Simulation summary

amorphous CaMgSi2O6, reaction Si-O + H2O → Si-OH + H-O of one molecule with one Si-O bond, at one 1.59 Å bond picked as typical, with the attacked Si bonded to 4 O, and the leaving O to 1 Si and 2 Ca at angles of 129° and 130° to the bond, in the product / r2SCAN+rVV10 (remark: a learned potential made the glass; other bonds change too; the attacked bond doesn't fully break) / Bader charge on the attacked Si atom 3.25 e / Bader charge q(O) of the leaving atom -1.47 e / QTAIM charge of the molecule's O atom -1.48 e / q_Bader(transferred H) 0.63 e
gas-phase reaction SiF4(py) → SiF4 + pyridine, py: pyridine / ωB97M(2)//PBE0-D3(BJ) (remark: not checked against measurements) / bond dissociation energy at 298 K (as an enthalpy) 37.0 kJ/mol
gaseous NbEtCl4⁻, doublet, anion of: tetrachloro(ethyl)niobium / ωB97X-D3(BJ) / zero-point energy correction 1.891 eV
added Al atom in a-AlN, charge +3, mean over cells / r2SCAN+rVV10 on r2SCAN geometries (remark: not checked against measurements; a learned potential made the glass; a lower path may be missing) / diffusion barrier for 10 Å of travel starting at the global-minimum site 3.63 eV
amorphous In-Ga-Zn-O (In:Ga:Zn = 5:1:6), O atom (bonded to 1 Ga and 3 Zn; 2.75 Å from the defect) at an O vacancy holding one H (charge +1; as H on metal; the missing O was bonded to 1 In, 1 Ga and 1 Zn; nearest metals Ga at 1.8 Å, Zn at 2.0 Å, In at 2.5 Å, Zn at 3.3 Å and In at 3.8 Å) / LAK on r2SCAN geometries (remark: such values missed their lab check; a learned potential made the glass) / C_Q(¹⁷O) -3.32 MHz
C on the Si site at the Σ11 (113)[1-10] symmetric tilt grain boundary in fluorite NiSi2, substituting for Si 0.6 Å from the boundary plane, one solute atom per 0.72 nm² / DFT-r2SCAN (remark: not checked against measurements; the solute relaxes over 1 Å off that site) / segregation energy from substitutional solution in the NiSi2 bulk (negative when the solute is bound) -1.56 eV
β-phase Si3N4(0001) covered by 6.0 OH and 6.0 NH per nm², reaction O-H* + Ru(dmpd)2 → O-Ru(dmpd)* + Hdmpd (Ru(dmpd)2 = bis(2,4-dimethylpentadienyl)ruthenium), 1.50 nm² cell / ωB97M-V//r2SCAN+rVV10 (remark: r2SCAN+rVV10 missed its lab check on barriers; a lower path may exist; the saddle may be that of another motion; the slab has a lower form) / activation energy Ea referenced to the adsorbed state 1.16 eV / ΔE‡ relative to the separated reactants 0.16 eV
AbA-BcB-CaC-AbA-BcB stacked WSe2 with layer number N = 5, sites lettered from the bottom, anions in capitals / optB86b-vdW (remark: not checked against measurements) / fixed lattice constant (a = a_monolayer) 3.297 Å / interlayer binding energy per unit area per interface 24.83 meV Å⁻² / change in electrostatic potential from the bottom vacuum to the top vacuum -203.5 mV / vertical electric polarisation P_2D (upwards taken as positive) -1.802 pC/m